Q: What does BEEF-vdW give for Hf2PSe2 in R-3m?
A: The K0 is 31 GPa.